DFT results

Sc_Hf in HfTa5C6 (hafnium tantalum carbide) (P-3m1) (sublattice concentration 1/4) was studied in r2SCAN+SOC (remark: doubtful: it includes the strain energy of another functional's geometry), where its substitution energy equals 0.03 eV.
Cd_Tl in KTlO2 (potassium thallium oxide) (R-3m) (sublattice concentration 1/13) was studied in DFT-PBEsol, where its substitution energy equals 0.72 eV.
Within DFT (LDA), Ge_Al in a sheet of MgAl2Se4 (magnesium aluminum selenide) (sublattice concentration 1/8) (remark: doubtful: it includes the strain energy of another functional's geometry) is found to have a substitution energy of 2.19 eV.
Within DFT-r2SCAN, Ir_Co in intermetallic Hf5Co2Pt (Fmmm) (sublattice concentration 1/8) is found to have a substitution energy of -1.44 eV.
Within r2SCAN+D3(BJ), I substituting for Te (6-fold site) in Bi2Te3-type In2Te3 (R-3m) (1 in 21) is found to have a substitution energy of -0.97 eV.
Within PET-OMat-S (machine-learned potential), Ni_Sn in ζ′-SnAu5 (sublattice concentration 1/4) is found to have a substitution energy of 0.75 eV.
Within MACE-MPA-0 (machine-learned potential), Si_N (next to 3 In and 3 Sc) in ordered Sc0.5In0.5N (C2/c) (sublattice concentration 1/16) is found to have a substitution energy of 4.37 eV.
Within PET-OMat-S (machine-learned potential), Fe_Ni in intermetallic Ru3NiAl4 (I4/mmm) (sublattice concentration 1/4) is found to have a substitution energy of 0.95 eV.
W_Hf (14-fold site) in Hf6BGe2 (P31m) (sublattice concentration 1/18) was studied in r2SCAN+D3(BJ)-ATM, where its substitution energy equals 0.42 eV.
Co_Ni in LaPdNi3B (lanthanum palladium nickel boride) (P6/mmm) (sublattice concentration 1/18) was studied in DFT (LDA) (remark: doubtful: it includes the strain energy of another functional's geometry), where its substitution energy equals 0.15 eV.
Within r2SCAN+SOC, Br substituting for Te (site 6 of 7) in CdHg6Te7 (Cm) (1 in 21) (remark: doubtful: it includes the strain energy of another functional's geometry) is found to have a substitution energy of -0.06 eV.
Within DFT-PBEsol, Si_Al in intermetallic HfGaAl2 (I4/mmm) (sublattice concentration 1/18) is found to have a substitution energy of -0.25 eV.
Within DFT-r2SCAN, Sb substituting for Te (next to 3 Ti) in TiMnTe4 (P-3m1) (1 in 16) (remark: doubtful: it includes the strain energy of another functional's geometry) is found to have a substitution energy of 1.16 eV.
Within DFT-r2SCAN, Al_Sn in D019 SnTi3 (sublattice concentration 1/6) is found to have a substitution energy of 0.09 eV.
Within DFT-HSE06, N_O in LaTiO3 (lanthanum titanium oxide) (R-3c) (sublattice concentration 1/18) is found to have a substitution energy of 1.76 eV.
Within DFT-PBEsol, Mn_Ta in A15 AuTa3 (sublattice concentration 1/24) is found to have a substitution energy of 0.36 eV.
Within SevenNet-0+D3(BJ) (machine-learned potential), W_In in CuAu-ordered InCuS2 (sublattice concentration 1/8) is found to have a substitution energy of 1.25 eV.
Ge_N (next to 3 Ca, 2 Hf and 1 Zr) in Ca3HfZr2N6 (calcium hafnium zirconium nitride) (C2/m) (sublattice concentration 1/18) was studied in DFT-PBEsol, where its substitution energy equals 5.87 eV.
Within DFT-r2SCAN, Sc substituting for Hf (14-fold site) in Hf2Pt (Fd-3m) (1 in 16) is found to have a substitution energy of -0.39 eV.
Within PET-OMAD-S (machine-learned potential), P_S (next to 1 Mo and 2 Nb) in a sheet of MoNbS2Se2 (sublattice concentration 1/12) is found to have a substitution energy of 1.89 eV.
Sn_Sb (5-fold site) in Sr2MgIr4Sb3 (strontium magnesium iridium antimonide) (P-4m2) (sublattice concentration 1/12) was studied in DFT-r2SCAN, where its substitution energy equals 0.15 eV.
Within r2SCAN+D3(BJ)-ATM, Zn_Al (site 1 of 2) in Al (P4_132) (sublattice concentration 1/40) is found to have a substitution energy of 0.13 eV.
Ti_Zr in intermetallic Zr3Au2Al (Fd-3m) (sublattice concentration 1/12) was studied in DFT (LDA) (remark: doubtful: it includes the strain energy of another functional's geometry), where its substitution energy equals 0.39 eV.
Bi_Sn in Sn2La6NO (Fm-3m) (sublattice concentration 1/8) was studied in PET-OMat-S (machine-learned potential), where its substitution energy equals 0.09 eV.
Within DFT-r2SCAN, Ga_Si (next to 1 Ge, 4 Mo, 4 Si and 1 W) in MoW2Ge3Si3 (Fmm2) (sublattice concentration 1/12) is found to have a substitution energy of 0.46 eV.
Within DFT-HSE06, Se_Cl in NaO2Cl (C2/c) (sublattice concentration 1/6) is found to have a substitution energy of -1.78 eV.
Cu_Mn in MnWO4 (manganese tungsten oxide) (P-1) (sublattice concentration 1/6) was studied in DFT-PBEsol, where its substitution energy equals 1.59 eV.
Within DFT-r2SCAN, In_Al (site 7 of 8) in Al8PAs3Sb4 (Pm) (sublattice concentration 1/16) is found to have a substitution energy of 0.43 eV.
Ga substituting for Sn in La3SnO3 (C2/m) (1 in 4) was studied in DFT-r2SCAN (remark: doubtful), where its substitution energy equals 0.81 eV.
Cd_In in Ti4InN (titanium indium nitride) (P2_1/m) (sublattice concentration 1/4) was studied in DFT-r2SCAN, where its substitution energy equals 0.61 eV.
Within DFT-HSE06, Sn_Mg in intermetallic MgTiGa2 (P4/mmm) (sublattice concentration 1/8) is found to have a substitution energy of 0.82 eV.
Within DFT-PBEsol, Bi_Sb (6-fold site) in LaSb5O12 (R-3m) (sublattice concentration 1/10) is found to have a substitution energy of 2.42 eV.